Calculated properties

Crystal, Space group, Case, Functional, Remark, Result
Y2Si(PO4)2(P2O7), P2_12_12, conduction electrons, HSE06 + SOC, -, absolute Seebeck coefficient S(T = 600 K) at doping level N = 1e+18 cm⁻³ -504 μV K⁻¹; absolute Seebeck coefficient S(T = 600 K) at doping level N = 1e+19 cm⁻³ -308 μV K⁻¹; absolute Seebeck coefficient S(T = 600 K) at doping level N = 1e+20 cm⁻³ -132 μV K⁻¹
Pb7SnTe8, Fm-3m, conduction electrons, HSE06 + SOC, -, absolute Seebeck coefficient S(T = 600 K) at doping level N = 1e+18 cm⁻³ -93 μV K⁻¹; absolute Seebeck coefficient S(T = 600 K) at doping level N = 1e+19 cm⁻³ -154 μV K⁻¹; absolute Seebeck coefficient S(T = 600 K) at doping level N = 1e+20 cm⁻³ -84 μV K⁻¹
CuGaSeS, Cc, p-type conduction, HSE06 + SOC, -, absolute Seebeck coefficient S(T = 600 K) at doping level N = 1e+18 cm⁻³ 616 μV K⁻¹; absolute Seebeck coefficient S(T = 600 K) at doping level N = 1e+19 cm⁻³ 421 μV K⁻¹; absolute Seebeck coefficient S(T = 600 K) at doping level N = 1e+20 cm⁻³ 244 μV K⁻¹; absolute Seebeck coefficient S(T = 600 K) at doping level N = 1e+21 cm⁻³ 116 μV K⁻¹
PbGaO(BO3), Pnma, electrons, HSE06 + SOC, -, absolute Seebeck coefficient S(T = 600 K) at doping level N = 1e+18 cm⁻³ -700 μV K⁻¹; absolute Seebeck coefficient S(T = 600 K) at doping level N = 1e+19 cm⁻³ -502 μV K⁻¹; absolute Seebeck coefficient S(T = 600 K) at doping level N = 1e+20 cm⁻³ -305 μV K⁻¹; absolute Seebeck coefficient S(T = 600 K) at doping level N = 1e+21 cm⁻³ -119 μV K⁻¹
Ba(BF4)2, C2/m, holes, r2SCAN + SOC, "The holes are so heavy that they may hop rather than move in bands, which the calculation assumes", absolute Seebeck coefficient S(T = 600 K) at doping level N = 1e+18 cm⁻³ 879 μV K⁻¹; absolute Seebeck coefficient S(T = 600 K) at doping level N = 1e+19 cm⁻³ 680 μV K⁻¹; absolute Seebeck coefficient S(T = 600 K) at doping level N = 1e+20 cm⁻³ 482 μV K⁻¹; absolute Seebeck coefficient S(T = 600 K) at doping level N = 1e+21 cm⁻³ 286 μV K⁻¹
AgInSe2, Pna2_1, p-type conduction, r2SCAN + SOC, "The undoped crystal's own electrons and holes change the coefficient by 10 μV/K or more up to 10¹⁸ per cm³ at 600 K and up to 10¹⁹ at 900 K, and the second set's often at heavier doping and lower temperature too. Those values, of which some even have their sign reversed, hang on the gap, and on giving electrons and holes the same relaxation time. r2SCAN usually makes a gap too narrow. HSE06 gives these bands a gap of 0.99 eV", absolute Seebeck coefficient S(T = 600 K) at doping level N = 1e+18 cm⁻³ 453 μV K⁻¹; absolute Seebeck coefficient S(T = 600 K) at doping level N = 1e+19 cm⁻³ 406 μV K⁻¹; absolute Seebeck coefficient S(T = 600 K) at doping level N = 1e+20 cm⁻³ 227 μV K⁻¹; absolute Seebeck coefficient S(T = 600 K) at doping level N = 1e+21 cm⁻³ 96 μV K⁻¹
elpasolite K2NaScF6, -, conduction electrons, r2SCAN + SOC, "The electrons are so heavy that they may hop rather than move in bands, which the calculation assumes", absolute Seebeck coefficient S(T = 600 K) at doping level N = 1e+18 cm⁻³ -915 μV K⁻¹; absolute Seebeck coefficient S(T = 600 K) at doping level N = 1e+19 cm⁻³ -717 μV K⁻¹; absolute Seebeck coefficient S(T = 600 K) at doping level N = 1e+20 cm⁻³ -518 μV K⁻¹; absolute Seebeck coefficient S(T = 600 K) at doping level N = 1e+21 cm⁻³ -320 μV K⁻¹
Mg2ZnS3, Cc, p-type conduction, r2SCAN + SOC, -, absolute Seebeck coefficient S(T = 600 K) at doping level N = 1e+18 cm⁻³ 752 μV K⁻¹; absolute Seebeck coefficient S(T = 600 K) at doping level N = 1e+19 cm⁻³ 554 μV K⁻¹; absolute Seebeck coefficient S(T = 600 K) at doping level N = 1e+20 cm⁻³ 357 μV K⁻¹; absolute Seebeck coefficient S(T = 600 K) at doping level N = 1e+21 cm⁻³ 170 μV K⁻¹
Ag2InAlTe4, I-4, p-type conduction, r2SCAN + SOC, "The undoped crystal's own electrons and holes change the coefficient by 10 μV/K or more up to 10¹⁸ per cm³ at 900 K, and the second set's often at heavier doping and lower temperature too. Those values hang on the gap, and on giving electrons and holes the same relaxation time. r2SCAN usually makes a gap too narrow. HSE06 gives these bands a gap of 1.32 eV", absolute Seebeck coefficient S(T = 600 K) at doping level N = 1e+18 cm⁻³ 575 μV K⁻¹; absolute Seebeck coefficient S(T = 600 K) at doping level N = 1e+19 cm⁻³ 379 μV K⁻¹; absolute Seebeck coefficient S(T = 600 K) at doping level N = 1e+20 cm⁻³ 198 μV K⁻¹; absolute Seebeck coefficient S(T = 600 K) at doping level N = 1e+21 cm⁻³ 72 μV K⁻¹
Ca4Bi6O13, Amm2, electrons, r2SCAN + SOC, -, absolute Seebeck coefficient S(T = 600 K) at doping level N = 1e+18 cm⁻³ -604 μV K⁻¹; absolute Seebeck coefficient S(T = 600 K) at doping level N = 1e+19 cm⁻³ -405 μV K⁻¹; absolute Seebeck coefficient S(T = 600 K) at doping level N = 1e+20 cm⁻³ -208 μV K⁻¹; absolute Seebeck coefficient S(T = 600 K) at doping level N = 1e+21 cm⁻³ -40 μV K⁻¹
MgGa2SiN4, I-42m, conduction electrons, r2SCAN + SOC, -, absolute Seebeck coefficient S(T = 600 K) at doping level N = 1e+18 cm⁻³ -420 μV K⁻¹; absolute Seebeck coefficient S(T = 600 K) at doping level N = 1e+19 cm⁻³ -228 μV K⁻¹; absolute Seebeck coefficient S(T = 600 K) at doping level N = 1e+20 cm⁻³ -79 μV K⁻¹
RbLi2(NH2)3, Cmcm, electrons, HSE06 + SOC, -, absolute Seebeck coefficient S(T = 600 K) at doping level N = 1e+18 cm⁻³ -492 μV K⁻¹; absolute Seebeck coefficient S(T = 600 K) at doping level N = 1e+19 cm⁻³ -297 μV K⁻¹; absolute Seebeck coefficient S(T = 600 K) at doping level N = 1e+20 cm⁻³ -124 μV K⁻¹
CoAsS, P213, holes, HSE06 + SOC, -, absolute Seebeck coefficient S(T = 600 K) at doping level N = 1e+18 cm⁻³ 668 μV K⁻¹; absolute Seebeck coefficient S(T = 600 K) at doping level N = 1e+19 cm⁻³ 471 μV K⁻¹; absolute Seebeck coefficient S(T = 600 K) at doping level N = 1e+20 cm⁻³ 279 μV K⁻¹; absolute Seebeck coefficient S(T = 600 K) at doping level N = 1e+21 cm⁻³ 119 μV K⁻¹
Ba8ZrTi7O24, I4mm, conduction electrons, HSE06 + SOC, -, absolute Seebeck coefficient S(T = 600 K) at doping level N = 1e+18 cm⁻³ -585 μV K⁻¹; absolute Seebeck coefficient S(T = 600 K) at doping level N = 1e+19 cm⁻³ -386 μV K⁻¹; absolute Seebeck coefficient S(T = 600 K) at doping level N = 1e+20 cm⁻³ -190 μV K⁻¹; absolute Seebeck coefficient S(T = 600 K) at doping level N = 1e+21 cm⁻³ -51 μV K⁻¹
SrY2O4, Cmcm, holes, r2SCAN + SOC, -, absolute Seebeck coefficient S(T = 600 K) at doping level N = 1e+18 cm⁻³ 792 μV K⁻¹; absolute Seebeck coefficient S(T = 600 K) at doping level N = 1e+19 cm⁻³ 594 μV K⁻¹; absolute Seebeck coefficient S(T = 600 K) at doping level N = 1e+20 cm⁻³ 396 μV K⁻¹; absolute Seebeck coefficient S(T = 600 K) at doping level N = 1e+21 cm⁻³ 204 μV K⁻¹
CdCl2, R-3m, p-type conduction, r2SCAN + SOC, -, absolute Seebeck coefficient S(T = 600 K) at doping level N = 1e+18 cm⁻³ 858 μV K⁻¹; absolute Seebeck coefficient S(T = 600 K) at doping level N = 1e+19 cm⁻³ 660 μV K⁻¹; absolute Seebeck coefficient S(T = 600 K) at doping level N = 1e+20 cm⁻³ 461 μV K⁻¹; absolute Seebeck coefficient S(T = 600 K) at doping level N = 1e+21 cm⁻³ 265 μV K⁻¹
Na4MgSi2Se6, C2, conduction electrons, r2SCAN + SOC, -, absolute Seebeck coefficient S(T = 600 K) at doping level N = 1e+18 cm⁻³ -659 μV K⁻¹; absolute Seebeck coefficient S(T = 600 K) at doping level N = 1e+19 cm⁻³ -461 μV K⁻¹; absolute Seebeck coefficient S(T = 600 K) at doping level N = 1e+20 cm⁻³ -270 μV K⁻¹; absolute Seebeck coefficient S(T = 600 K) at doping level N = 1e+21 cm⁻³ -104 μV K⁻¹
CdTe, P6_422, p-type conduction, r2SCAN + SOC, "The undoped crystal's own electrons and holes change the coefficient by 10 μV/K or more up to 10¹⁹ per cm³ at 900 K, and the second set's often at heavier doping and lower temperature too. Those values hang on the gap, and on giving electrons and holes the same relaxation time. r2SCAN usually makes a gap too narrow. HSE06 gives these bands a gap of 0.81 eV", absolute Seebeck coefficient S(T = 600 K) at doping level N = 1e+18 cm⁻³ 552 μV K⁻¹; absolute Seebeck coefficient S(T = 600 K) at doping level N = 1e+19 cm⁻³ 363 μV K⁻¹; absolute Seebeck coefficient S(T = 600 K) at doping level N = 1e+20 cm⁻³ 173 μV K⁻¹; absolute Seebeck coefficient S(T = 600 K) at doping level N = 1e+21 cm⁻³ 44 μV K⁻¹
3R-CuRhO2, -, conduction electrons, HSE06 + SOC, -, absolute Seebeck coefficient S(T = 600 K) at doping level N = 1e+18 cm⁻³ -678 μV K⁻¹; absolute Seebeck coefficient S(T = 600 K) at doping level N = 1e+19 cm⁻³ -480 μV K⁻¹; absolute Seebeck coefficient S(T = 600 K) at doping level N = 1e+20 cm⁻³ -285 μV K⁻¹; absolute Seebeck coefficient S(T = 600 K) at doping level N = 1e+21 cm⁻³ -115 μV K⁻¹
RbVO3, Pbcm, conduction electrons, r2SCAN + SOC, "The electrons are so heavy that they may hop rather than move in bands, which the calculation assumes", absolute Seebeck coefficient S(T = 600 K) at doping level N = 1e+18 cm⁻³ -821 μV K⁻¹; absolute Seebeck coefficient S(T = 600 K) at doping level N = 1e+19 cm⁻³ -622 μV K⁻¹; absolute Seebeck coefficient S(T = 600 K) at doping level N = 1e+20 cm⁻³ -424 μV K⁻¹; absolute Seebeck coefficient S(T = 600 K) at doping level N = 1e+21 cm⁻³ -227 μV K⁻¹
Y2Te4O11, C2/c, p-type conduction, r2SCAN + SOC, -, absolute Seebeck coefficient S(T = 600 K) at doping level N = 1e+18 cm⁻³ 721 μV K⁻¹; absolute Seebeck coefficient S(T = 600 K) at doping level N = 1e+19 cm⁻³ 523 μV K⁻¹; absolute Seebeck coefficient S(T = 600 K) at doping level N = 1e+20 cm⁻³ 326 μV K⁻¹; absolute Seebeck coefficient S(T = 600 K) at doping level N = 1e+21 cm⁻³ 140 μV K⁻¹
Hf2ZrSe6, C2/m, conduction electrons, r2SCAN + SOC, "The undoped crystal's own electrons and holes change the coefficient by 10 μV/K or more up to 10¹⁸ per cm³ at 600 K and up to 10¹⁹ at 900 K, and the second set's often at heavier doping and lower temperature too. Those values hang on the gap, and on giving electrons and holes the same relaxation time. r2SCAN usually makes a gap too narrow. HSE06 gives these bands a gap of 0.77 eV", absolute Seebeck coefficient S(T = 600 K) at doping level N = 1e+18 cm⁻³ -322 μV K⁻¹; absolute Seebeck coefficient S(T = 600 K) at doping level N = 1e+19 cm⁻³ -426 μV K⁻¹; absolute Seebeck coefficient S(T = 600 K) at doping level N = 1e+20 cm⁻³ -240 μV K⁻¹; absolute Seebeck coefficient S(T = 600 K) at doping level N = 1e+21 cm⁻³ -81 μV K⁻¹
CaZnAsF, P4/nmm, conduction electrons, r2SCAN + SOC, -, absolute Seebeck coefficient S(T = 600 K) at doping level N = 1e+18 cm⁻³ -473 μV K⁻¹; absolute Seebeck coefficient S(T = 600 K) at doping level N = 1e+19 cm⁻³ -280 μV K⁻¹; absolute Seebeck coefficient S(T = 600 K) at doping level N = 1e+20 cm⁻³ -126 μV K⁻¹
AuSbF6, Fm-3m, p-type conduction, r2SCAN + SOC, "The undoped crystal's own electrons and holes change the coefficient by 10 μV/K or more up to 10²⁰ per cm³ at 600 K and up to 10²⁰ at 900 K, and the second set's often at heavier doping and lower temperature too. Those values, of which some even have their sign reversed, hang on the gap, and on giving electrons and holes the same relaxation time. r2SCAN usually makes a gap too narrow. HSE06 gives these bands a gap of 1.70 eV", absolute Seebeck coefficient S(T = 600 K) at doping level N = 1e+18 cm⁻³ -271 μV K⁻¹; absolute Seebeck coefficient S(T = 600 K) at doping level N = 1e+19 cm⁻³ 44 μV K⁻¹; absolute Seebeck coefficient S(T = 600 K) at doping level N = 1e+20 cm⁻³ 420 μV K⁻¹; absolute Seebeck coefficient S(T = 600 K) at doping level N = 1e+21 cm⁻³ 234 μV K⁻¹
Ag2ZrTeO6, R-3, conduction electrons, HSE06 + SOC, -, absolute Seebeck coefficient S(T = 600 K) at doping level N = 1e+18 cm⁻³ -520 μV K⁻¹; absolute Seebeck coefficient S(T = 600 K) at doping level N = 1e+19 cm⁻³ -331 μV K⁻¹; absolute Seebeck coefficient S(T = 600 K) at doping level N = 1e+20 cm⁻³ -184 μV K⁻¹; absolute Seebeck coefficient S(T = 600 K) at doping level N = 1e+21 cm⁻³ -72 μV K⁻¹
bulk Janus 2H-MoSeS, -, conduction electrons, HSE06 + SOC, -, absolute Seebeck coefficient S(T = 600 K) at doping level N = 1e+18 cm⁻³ -708 μV K⁻¹; absolute Seebeck coefficient S(T = 600 K) at doping level N = 1e+19 cm⁻³ -511 μV K⁻¹; absolute Seebeck coefficient S(T = 600 K) at doping level N = 1e+20 cm⁻³ -316 μV K⁻¹; absolute Seebeck coefficient S(T = 600 K) at doping level N = 1e+21 cm⁻³ -141 μV K⁻¹
Zn2Ge2As3P, C2, conduction electrons, HSE06 + SOC, -, absolute Seebeck coefficient S(T = 600 K) at doping level N = 1e+18 cm⁻³ -504 μV K⁻¹; absolute Seebeck coefficient S(T = 600 K) at doping level N = 1e+19 cm⁻³ -321 μV K⁻¹; absolute Seebeck coefficient S(T = 600 K) at doping level N = 1e+20 cm⁻³ -175 μV K⁻¹; absolute Seebeck coefficient S(T = 600 K) at doping level N = 1e+21 cm⁻³ -78 μV K⁻¹
Sn2O(CN2), Pccn, p-type conduction, HSE06 + SOC, -, absolute Seebeck coefficient S(T = 600 K) at doping level N = 1e+18 cm⁻³ 526 μV K⁻¹; absolute Seebeck coefficient S(T = 600 K) at doping level N = 1e+19 cm⁻³ 330 μV K⁻¹; absolute Seebeck coefficient S(T = 600 K) at doping level N = 1e+20 cm⁻³ 150 μV K⁻¹; absolute Seebeck coefficient S(T = 600 K) at doping level N = 1e+21 cm⁻³ 46 μV K⁻¹
K3AuSe2, R-3c, p-type conduction, HSE06 + SOC, -, absolute Seebeck coefficient S(T = 600 K) at doping level N = 1e+18 cm⁻³ 770 μV K⁻¹; absolute Seebeck coefficient S(T = 600 K) at doping level N = 1e+19 cm⁻³ 571 μV K⁻¹; absolute Seebeck coefficient S(T = 600 K) at doping level N = 1e+20 cm⁻³ 373 μV K⁻¹; absolute Seebeck coefficient S(T = 600 K) at doping level N = 1e+21 cm⁻³ 173 μV K⁻¹
Cu2Al2TeSe3, C2, p-type conduction, HSE06 + SOC, -, absolute Seebeck coefficient S(T = 600 K) at doping level N = 1e+18 cm⁻³ 625 μV K⁻¹; absolute Seebeck coefficient S(T = 600 K) at doping level N = 1e+19 cm⁻³ 429 μV K⁻¹; absolute Seebeck coefficient S(T = 600 K) at doping level N = 1e+20 cm⁻³ 250 μV K⁻¹; absolute Seebeck coefficient S(T = 600 K) at doping level N = 1e+21 cm⁻³ 120 μV K⁻¹
Rb2TiBr6, Fm-3m, holes, HSE06 + SOC, -, absolute Seebeck coefficient S(T = 600 K) at doping level N = 1e+18 cm⁻³ 736 μV K⁻¹; absolute Seebeck coefficient S(T = 600 K) at doping level N = 1e+19 cm⁻³ 538 μV K⁻¹; absolute Seebeck coefficient S(T = 600 K) at doping level N = 1e+20 cm⁻³ 344 μV K⁻¹; absolute Seebeck coefficient S(T = 600 K) at doping level N = 1e+21 cm⁻³ 167 μV K⁻¹
BiGa3(BO3)4, R32, p-type conduction, HSE06 + SOC, -, absolute Seebeck coefficient S(T = 600 K) at doping level N = 1e+18 cm⁻³ 714 μV K⁻¹; absolute Seebeck coefficient S(T = 600 K) at doping level N = 1e+19 cm⁻³ 516 μV K⁻¹; absolute Seebeck coefficient S(T = 600 K) at doping level N = 1e+20 cm⁻³ 320 μV K⁻¹; absolute Seebeck coefficient S(T = 600 K) at doping level N = 1e+21 cm⁻³ 138 μV K⁻¹